Computed values

formula	case	functional	remark	result
B impurity at the Σ5 (210)[001] symmetric tilt grain boundary in face-centered cubic Ir	most stable interstitial segregation site, A = 0.83 nm² per solute atom	DFT-r2SCAN	this method missed its lab check	solute trapping energy relative to an interstitial site in bulk Ir, negative if trapped -1.85 eV
C at the Ir(111)/β-Si₃N₄(0001) coincidence interface	most open Ir site, solute density 1/1.60 nm⁻², coincidence cell 25:3, twist 30°, ε(Si₃N₄) = 3.2%, 3.2%	DFT-r2SCAN	not checked against measurements; an idealized interface, with no sites tried inside the Si3N4; the solute relaxes over 1 Å off that site	solute trapping energy relative to an interstitial site in bulk Ir, negative if trapped -0.81 eV
H segregant at the N-terminated Ir(111)/TiN(111) coincidence interface	one solute atom per 1.02 nm², with TiN strained 0.8% and 0.8% to fit a 16:13 surface-cell match at 13.9° rotation	DFT-r2SCAN	not checked against measurements; an idealized interface, with no sites tried inside the TiN	segregation energy at the most stable site, relative to an interstitial site in bulk Ir (negative = favorable segregation) -1.16 eV
C at the coincidence interface of Ir(111) with Ti(0001)	one solute atom per 1.02 nm², matched at 16:13 surface cells, rotated by 13.9°, Ti strained by 2.7% and 2.7%	DFT-PBEsol	not checked against measurements; an idealized interface, with no sites tried inside the Ti; the interface's composition is only metastable; a lower structure may exist	segregation energy at the most stable site, relative to an interstitial site in bulk Ir (negative = favorable segregation) -2.41 eV
boron at the coincidence-lattice interface of iridium (111) with the oxygen-terminated (0001) face of α-quartz SiO₂	one solute atom per 0.83 nm², with SiO₂ strained -0.4% and -0.4% to fit a 13:4 surface-cell match at 13.9° rotation	RPBE	not checked against measurements; an idealized interface, with no sites tried inside the SiO2; the partner has distorted; a lower, rearranged form isn't counted	segregation energy at the most stable site, relative to an interstitial site in bulk Ir (negative = favorable segregation) -2.97 eV